Simulation summary

formula; space group; method; remark; formation energy [eV atom⁻¹]
ordered Ge0.5Sn0.5O2; #31; DFT-PBE; doubtful: it includes the strain energy of another functional's geometry; -1.41
Ag2Li2OS; #71; DFT-PBE; -; -0.85